F/NH-terminated β-Si3N4(0001) (6.0 F/nm², 6.0 NH/nm²), etch step (*N)2SiF2 + HCl(g) → (*N)SiClF2 + *NH (HCl breaking the Si-N back bond; once the site has reacted with 1 HF; the site also has a dative bond to *NH2), in-plane cell area of 1.50 nm² by r²SCAN+rVV10 -> Si-Cl distance at the transition state (a bond that the reaction forms) 2.55 Å, N-H distance at the transition state (a bond that the reaction forms) 1.56 Å, Cl-H distance at the transition state (a bond that the reaction breaks) 1.48 Å, Si-N distance at the transition state (a bond that the reaction breaks) 2.05 Å, lower bound on the transition state's imaginary frequency 727 cm-1